DFT results

Fe2Si (P-3m1), under biaxial strain of +0.5% in the (0001) plane; DFT-PBEsol; volume 10.5 Å3/atom
NaIn2GaI4 (P2/m), +0.75% [001] uniaxial strain; TM (remark: doubtful: the differences between the cells may be largely numerical noise or rounding); volume 36.8 Å3/atom
Hf2TiN2 (C2/m); DFT-r2SCAN; volume 13.0 Å3/atom
Li2AlGaSe4 (I-4); DFT-r2SCAN; volume 23.3 Å3/atom
Zn3SSeTe (Imm2); PET-OMat-S (machine-learned potential); volume 24.3 Å3/atom
ordered Sn0.875Ge0.125 (I-42m); DFT (LDA); volume 25.1 Å3/atom
cubic antiperovskite Sr3SnO; DFT-r2SCAN; volume 27.3 Å3/atom
SiSH2 (Cm); DFT (LDA); volume 15.6 Å3/atom